Calculated properties

Calculations on Cu2AgAl3 (P4/mmm) with PET-OMat-S (machine-learned potential) yield a volume of 14 Å³ per atom.

Calculations on tetragonal V4Rh5 (I4/mmm) with PBEsol (remark: doubtful: the cell is unstable against strain in DFT) yield an elastic constant C11 of 205.5 GPa, an elastic constant C12 of 351.6 GPa, an elastic constant C13 of 214.8 GPa, an elastic constant C33 of 335.0 GPa and an elastic constant C44 of 138.0 GPa.

With PBEsol+DMFT, we obtain for a monoclinic Ca2MnBiO6(010) slab (C2/m) (8.3 Å film) (remark: not the ground state) a largest lasting moment of a d shell in the paramagnet of 3.017 μB and a largest instantaneous moment of a d shell of 3.192 μB.

Calculations on Cd_Ag in orthorhombic AgCu2PS4 (Pmn2_1) (1 in 4) with PBEsol yield a calculated gap between filled and empty levels of 0.000 eV.

Calculations on a tetragonal MgMnSi(100) slab (P4/nmm) (3.8 Å film) with PBEsol yield a density of states within about 0.2 eV of the Fermi level of 0.789 states/eV per atom, a spin polarisation near the Fermi level of -44.54 % and a largest spin moment on one atom of 2.695 μB.

Calculations on Y_Ba in cubic NaBa4B3N6 (Im-3m) (1 in 16) with r2SCAN yield a lattice constant a of 7.861 Å, a mean distance from the doped site to its 6 nearest neighbours of 2.479 Å and a change in volume per atom of -1.978 %.

With r2SCAN, we obtain for Va_Cd^× in tetragonal Cd2OTe (I-42d) (32-atom cell, from the pure elements) a formation energy of 2.2 eV.

With vdW-DF2, we obtain for rhombohedral ordered Sn0.6Si0.4 (R3m) (remark: doubtful: it includes the strain energy of another functional's geometry) a formation energy of 0.2 eV per atom.

With HSE06, we obtain for a tetragonal Cs2RuO2Cl4(100) slab (I4/mmm) (14.5 Å film) a mean distance to the nearest neighbour of 2.368 Å, a distance between the film's outermost nuclei of 14.19 Å and a shortest distance between two atoms of 1.690 Å.

With vdW-DF-C09, we obtain for Va_F^× (site 2 of 5) in monoclinic Ag3PtF7 (Cm) (33-atom cell, from the pure elements) (remark: doubtful: it includes the strain energy of another functional's geometry) a formation energy of 3.4 eV.

Calculations on Pt_Ag in tetragonal Y2RuAgC (P4/mmm) (1 in 6) with PET-MAD-S 1.6 (machine-learned potential) yield a substitution energy of -1.7 eV.

With HSE06, we obtain for Pd substituting for Pt (site 1 of 2) in D024 TiPt3 (P63/mmc) (1 in 24) a substitution energy of 0.2 eV.

With PET-OMAD-S (machine-learned potential), we obtain for Va_Zn^× (next to 3 Sn) in trigonal BaSrZn2SiSn (P3m1) (24-atom cell, from the pure elements) a formation energy of 1.0 eV.

Calculations on Sc_Pb (site 2 of 2) in rhombohedral LiTlPb2O6 (R3) (1 in 8) with LDA (remark: doubtful: it includes the strain energy of another functional's geometry) yield a substitution energy of -4.8 eV.

Calculations on Pb_Al (next to 6 Al, 2 Cu and 6 Ru) in monoclinic Ru5CuAl6 (C2/m) (1 in 12) with HSEsol yield a density of states within about 0.4 eV of the Fermi level of 0.262 states/eV per atom.

With vdW-DF2, we obtain for Cs_i^× in cubic cesium hexachloroselenate(IV) (Cs2SeCl6) (Fm-3m) (36-atom cell) (remark: doubtful) a net spin moment of the cell of 0.000 μB and a largest spin moment on one atom of 0.000 μB.

With PBEsol, we obtain for cubic V4SiSe8 (F-43m) a magnetic moment of 0.3 μB per atom.

Calculations on Al_Ga in rhombohedral Y2Ir3Ga (R-3m) (1 in 4) with LDA yield a density of states within about 0.4 eV of the Fermi level of 0.617 states/eV per atom.

With HISS, we obtain for the (100) surface of Fe2CoPt (I-4m2) (7.2 Å film) a calculated band gap of 0.0 eV.

With LDA, we obtain for cubic NiBiSe (P2_13) (remark: doubtful: it includes the strain energy of another functional's geometry) a formation energy of -0.2 eV per atom.

Calculations on a neutral H interstitial in Zr3Ni4Ge2Si2 (C2/m) (33-atom cell) with r2SCAN yield a largest shift of a host atom of 0.075 Å.

Calculations on an orthorhombic Ba2SrAg(010) slab (Pnma) (11.1 Å film) with PBEsol yield a density of states within about 0.2 eV of the Fermi level of 1.407 states/eV per atom.

With PBEsol, we obtain for Va_Au^× in orthorhombic Fr4AuCl3 (Cmmm) (32-atom cell) a net spin moment of the cell of 1 μB and a largest spin moment on one atom of 0.020 μB.

With BLYP, we obtain for P_N (3-fold site) in rhombohedral Ca3TaNb3N8 (R-3m) (12.5% P) a density of states within about 0.4 eV of the Fermi level of 0.284 states/eV per atom.